{"compound": "diffusion of the pair of substitutional Ag and a vacancy on Al sites along the Σ3 (112)[1-10] symmetric tilt grain boundary in L12 Al3Sc", "method": "r2SCAN", "remark": "not checked against measurements", "segregation energy from the same defect in bulk Al3Sc (negative if bound) [eV]": -0.34}
{"compound": "diffusion of the pair of substitutional S and a vacancy on Al sites along the coincidence interface of Al3Sc(111) with N-terminated TiN(111)", "system": "lattices matched 1:4 by surface cells, in-plane rotation 0°, TiN lattice strained to fit by -3.4% and -3.4%", "method": "PBEsol", "remark": "the same calculation in r2SCAN missed its lab check; an idealized interface", "segregation energy from the same defect in bulk Al3Sc (negative if bound) [eV]": -0.53}